Computed values

Rh₅Ir₄ [I4/mmm] / r2SCAN / L* (CIELAB colour) 92 / a* value -1 / CIE b* 2 / metric chroma C*_ab 2
La₂Pt₆As [C2/m] / r2SCAN / L* (CIELAB colour) 77 / a* value 1 / CIE b* 5 / metric chroma C*_ab 5
Y₄Pt₂Ga₅ [P2/m] / r2SCAN / L* (CIELAB colour) 79 / a* value 1 / CIE b* 4 / metric chroma C*_ab 4
MgCuGa [Pnma] / r2SCAN / L* (CIELAB colour) 85 / a* value 2 / CIE b* 0.00 / metric chroma C*_ab 2